First-principles data

We ran HSE06 on r2SCAN geometries on Ti on Si's site at the 90° Shockley partial in Si (elemental silicon) (space group Fd-3m) (Burgers vector 1/6⟨112⟩, line along ⟨110⟩, glide plane (111), core structure: glide set, with the double-period reconstruction, one defect per 15.4 Å of line) (remark: the same calculation in r2SCAN missed its lab check) and found that its defect–dislocation binding energy for q = 0, positive for attraction is 1.00 eV and its defect–dislocation binding energy for q = -1, positive for attraction is 1.22 eV.